Simulation summary

A (010)-oriented surface of MgInBi (space group Pnma, #62) (10.0 Å film) was studied in WC, where its calculated band gap equals 0.00 eV.
Within r2SCAN meta-GGA, vanadium replacing chromium in Cr2InS4 (space group I41/amd, #141) (1 in 8) is found to have a density of states within about 0.4 eV of the Fermi level of 0.322 states/eV per atom, a spin polarisation near the Fermi level of 73.20 %, a net spin moment of the cell of 26.14 μB and a largest spin moment on one atom of 3.223 μB.
A (311)-oriented slab of Li2O (about 14 Å thick) was studied in HSE06 hybrid DFT, where its ionization energy equals 5.08 eV.
TaWMo3 (space group Cm, #8) was studied in DFT (PBEsol), where its volume equals 15.8 Å³/atom.
Within BEEF-vdW, Ca6Sn2NS (space group Fm-3m, #225) is found to have a density of states within about 0.4 eV of the Fermi level of 0.509 states/eV per atom.
Within DFT (PBEsol), hydrogen replacing oxygen (4-fold site) in PbO2 (space group Pnma, #62) (1 in 16) is found to have a substitution energy of 1.74 eV.
Within r2SCAN meta-GGA, ordered Zr0.8Ti0.2O (space group C2/m, #12) is found to have a mean distance from Ti to its 4 nearest neighbours of 2.203 Å and a mean distance from Zr to its 4 nearest neighbours of 2.219 Å.
Within HSE06 hybrid DFT, Bi substituting for Te in Ba2SeTe (space group R-3m) (1 in 7) is found to have a calculated widest gap near the Fermi level of 1.326 eV, a calculated gap between filled and empty levels of 0.000 eV, a net spin moment of the cell of 1 μB and a largest spin moment on one atom of 0.579 μB.
CsSe3 (space group P-1, #2) was studied in r2SCAN meta-GGA, where its formation energy equals -0.65 eV/atom.
Within r2SCAN meta-GGA, a (010)-oriented surface of Rb2CaSn2Se4 (space group C2/m, #12) (8.3 Å film) is found to have an ionization energy of 4.31 eV.
Zinc replacing copper (site 2 of 3) in Cu2O3 (space group Cmmm, #65) (1 in 12) was studied in HSE06 hybrid DFT, where its net spin moment of the cell equals 8.95 μB and its largest spin moment on one atom equals 1.059 μB.
A (110)-oriented slab of ZrTiCoPd (about 8 Å thick (on the ordered crystal's own axes), with Ir for the outermost Co) was studied in DFT-LDA, where its calculated band gap equals 0.00 eV.